Calculated properties

PBEsol predicts that the ordered Sn<sub>0.5</sub>Ge<sub>0.5</sub>Sb(11-20) surface [R3m, No. 160] (t<sub>film</sub> = 9.7 Å) (remark: doubtful) has a DOS near E<sub>F</sub> (about ±0.2 eV) of 0.302 states/eV per atom.

PBE gives the neutral vanadium self-interstitial in Sr<sub>3</sub>VRuO<sub>7</sub> [I4mm, No. 107] (24-atom supercell) a maximum host-atom displacement of 0.585 Å.

revPBE predicts that the MgHgZnS<sub>3</sub>(11-20) surface [P3m1, No. 156] (t<sub>film</sub> = 7.9 Å) (remark: doubtful: it includes the strain energy of another functional's geometry) has a surface energy per unit area of 0.30 J/m2.

r²SCAN predicts that Pb2TiSnO6 [Fm-3m] has a volume of 12.8 Å^3/atom.

PBEsol gives AgSe [F-43m] a volume of 24.9 Å^3/atom.

HSE06 predicts that the ordered Cd<sub>0.5</sub>Hg<sub>0.5</sub>Te(11-20) surface [R3m, No. 160] (t<sub>film</sub> = 9.2 Å) has an IP of 5.52 eV.

PBE predicts that a sheet of Pt2S3Te (remark: doubtful) has an IP of 4.99 eV.

HSE06@PBE predicts that the monoclinic ZrO<sub>2</sub>(010) surface [P2<sub>1</sub>/c, No. 14] (t<sub>film</sub> = 13.1 Å) has a CBM depth below vacuum of 1.34 eV. As measured, ZrO2 (phase not stated) has an electron affinity of 2.4 eV.

PBE gives InGaAl2N4 [Pm] a volume of 12.2 Å^3/atom.

PBE+D3 gives the 15R-ZnS(11-20) surface (t<sub>film</sub> = 5.7 Å) an IP of 5.99 eV. When ZnS (phase not stated) is measured, the ionisation energy is 7.5 eV.

SevenNet-0 (machine-learned potential) predicts that the LaCu<sub>2</sub>(11-20) surface [P6/mmm, No. 191] (t<sub>film</sub> = 4.3 Å) has a surface energy per unit area of 1.03 J/m2.

PBEsol gives InAl<sub>3</sub>As<sub>2</sub>Sb<sub>2</sub> [Pm, No. 6] (remark: doubtful) a volume of 27.2 Å^3/atom.

PBEsol gives the TiVGeSi<sub>3</sub>(100) surface [C2, No. 5] (t<sub>film</sub> = 8.2 Å) a work function Φ of 4.34 eV.

r²SCAN gives the beta-cristobalite SiO<sub>2</sub>(110) surface [I-42d, No. 122] (t<sub>film</sub> = 5.3 Å) an avg. NN distance r<sub>NN</sub> of 1.619 Å, a geometric slab thickness excluding atomic radii of 2.044 Å and a minimum atomic pair distance r<sub>min</sub> of 1.606 Å.

r²SCAN predicts that neutral Ge<sub>Si</sub> (next to 1 Ge, 3 Mo, 4 Si and 2 W) in W<sub>2</sub>MoGe<sub>2</sub>Si<sub>4</sub> [Fmm2, No. 42] (27-atom supercell) has a DOS near E<sub>F</sub> (about ±0.4 eV) of 0.133 states/eV per atom.

PBEsol predicts that the (001) surface of CoCu3 [Cmcm] (3.5 Å film) has a net magnetic moment μ of 0.42 μB/atom.

PBE gives P<sub>O</sub> (site 4 of 4) in MgZnW<sub>2</sub>O<sub>8</sub> [P2, No. 3] (1/16 substitution) an avg. dopant–NN distance of 1.766 Å and a change in average atomic volume of 14.92 %.

PBE0@PBE predicts that the (010) surface of Al2GeSiO7 [Cm] (11.8 Å film) has a calculated E<sub>g</sub> (direct) of 5.692 eV.

PBEsol predicts that La<sub>3</sub>Pd<sub>2</sub> [R-3, No. 148] has a volume of 26.7 Å^3/atom.

PBE gives the (11-20) surface of W2Ag [P-3m1] (6.9 Å film) a surface energy per unit area of 2.19 J/m2.

PBE+D3(BJ) predicts that neutral V<sub>C</sub> (site 4 of 4) in C<sub>4</sub>Si [R-3m, No. 166] (70-atom supercell) (remark: doubtful: the moment doesn't fit the electron count, so bands are partly filled on this k-mesh) has a total spin moment per cell of 2.444 Bohr magnetons and a maximum local spin moment of 0.552 Bohr magnetons.

r2SCAN+D3(BJ)-ATM+SOC gives neutral V<sub>S</sub> (site 3 of 4) in NbW<sub>3</sub>S<sub>8</sub> [Pmm2, No. 25] (24-atom supercell) a DOS near E<sub>F</sub> (about ±0.4 eV) of 0.201 states/eV per atom.

rev-vdW-DF2 gives the ZrTi<sub>2</sub>N<sub>3</sub>(10-10) surface [P-3m1, No. 164] (t<sub>film</sub> = 8.0 Å) a DOS near E<sub>F</sub> (about ±0.2 eV) of 0.540 states/eV per atom.

PBE gives the β-LiAl(110) surface [Fd-3m, No. 227] (t<sub>film</sub> = 11.2 Å) a surface energy per unit area of 0.73 J/m2.

PBE predicts that GeSi<sub>2</sub> [C2/c, No. 15] has an E<sub>f</sub> of 0.03 eV per atom.

MACE-MPA-0 (machine-learned potential) predicts that neutral V<sub>W</sub> (next to 6 S) in WSTe [P-6m2, No. 187] (36-atom supercell, elemental reference states) (remark: doubtful: it includes the strain energy of another functional's geometry) has a ΔE<sub>f</sub> of 3.51 eV.

PBE predicts that the θ-Al<sub>2</sub>O<sub>3</sub>(100) surface (t<sub>film</sub> = 5.8 Å) has an IP of 6.98 eV.

PET-OMat-S (machine-learned potential) predicts that Ti<sub>2</sub>NbN<sub>3</sub> [I4/mmm, No. 139] has a lowest optical-branch frequency at the BZ center (negative for an imaginary mode) of -120.0 1/cm.

PBE gives Hf<sub>3</sub>Zr<sub>4</sub>C<sub>2</sub>N<sub>5</sub> [I4mm, No. 107] a DOS near E<sub>F</sub> (about ±0.4 eV) of 0.260 states/eV per atom.

HSE06 predicts that Ba2SnPbZr4O12 [Amm2] (remark: doubtful: it includes the strain energy of another functional's geometry) has a mixing enthalpy with respect to Pmm2 BaPbZr<sub>2</sub>O<sub>6</sub> and Pmm2 BaSnZr<sub>2</sub>O<sub>6</sub> of -5.311 meV per atom.

PBEsol gives ZrGe [P63/mmc] an E<sub>f</sub> of -0.61 eV per atom.

PBE gives a two-dimensional structure of GeBi<sub>2</sub>S<sub>2</sub>Te<sub>2</sub> (remark: doubtful) an IP of 5.20 eV.